crystal & space group & functional & average volume per atom [A^3/atom] \\
\hline
CdCu$_2$SiSeS$_3$ & P1, triclinic & SevenNet-l3i5 (machine-learned potential) & 20.5 \\
AlGa$_6$NSb$_6$ & Imm2, orthorhombic & hybrid DFT (HSE06) & 25.6 \\